Computed values

[r2SCAN] Y₃Ge₂ (space group P4/mbm), (211) slab: surface energy γ = 1.15 J m⁻²
[r2SCAN] Ta₂NbPt₃ (space group Pmma), (100) slab: surface energy γ = 2.33 J m⁻²
[r2SCAN] Ho₅Tl₃ (space group I4/mcm), (001) slab: surface energy γ = 1.15 J m⁻²
[r2SCAN] Hf₆CO (space group P3̄1c), (21̄1̄2) slab: surface energy γ = 2.07 J m⁻²
[r2SCAN+rVV10] Zr5Sn3C (space group P63/mcm), (10-10) surface: surface energy γ = 1.65 J m⁻²
[r2SCAN+rVV10] WTe₁₆Se₇O₅₆ (space group Cm), (201̄) slab: surface energy γ = 0.36 J m⁻²
[RPBE] auricupride (Cu₃Au), (221) slab: surface energy γ = 1.04 J m⁻²
[r2SCAN] Lu₃Co₂Si₃ (space group Cmcm), (021) slab: surface energy γ = 1.66 J m⁻²
[r2SCAN+rVV10] OsAl (space group Pm3̄m), (310) slab: surface energy γ = 3.14 J m⁻²
[r2SCAN] Ba₄Zr₃O₁₀ (space group I4/mmm), (001) slab: surface energy γ = 0.58 J m⁻²
[r2SCAN] Y₃Pd (space group Pnma), (110) slab: surface energy γ = 1.12 J m⁻²
[r2SCAN] Ca₁₆NiSi₇O₃₂ (space group P1), (111) slab: surface energy γ = 0.95 J m⁻²